Calculated properties

According to r2SCAN ΔSCF on r2SCAN+rVV10 geometries, an N atom (bonded to 2 H and C, and to Hf of the surface; donating an H bond to O) of intact adsorbed MeNH2 on hydroxylated monoclinic HfO2(-111) surface (2.3 terminal OH/nm², 2.3 bridging OH/nm²) (surface coverage 0.76 nm⁻²) (remark: its lab check passed, but had no case like this) has a BE(N 1s) relative to E_vac of the surface prior to adsorption (single-line experimental calibration) of 404.71 eV. According to r2SCAN ΔSCF on r2SCAN+rVV10 geometries, a surface N atom (bonded to 2 H, and to O of the adsorbate; donating an H bond to N; 0.3 Å above the adsorbate-free surface's top heavy atom) beside reacted O2 (split into O (on Si) and H2NO (with NH2 from the slab, with no bond to the surface)) on β-Si3N4(10-10) with 4.5 NH2 and 4.5 NH per nm² (coverage 0.76 per nm²) (remark: its lab check passed, but had no case like this; other products may be lower; less sure, as electrons probably drifted into a level that the hole pulls down) has a BE(N 1s) relative to E_vac of the surface prior to adsorption (single-line experimental calibration) of 405.48 eV, a N 1s BE shift from the substrate signal of 4.13 eV and a final-state term of ΔEB(N 1s) relative to the substrate peak of -0.30 eV.